First-principles data

According to DFT (LDA), monoclinic SnPbSi4C5Ge [Cm] (remark: doubtful: the cell and its end members may not have kept one structure) has an energy of mixing from Sn2Si4C5Ge and Pb2Si4C5Ge in the Cm structure of 20.22 meV/atom.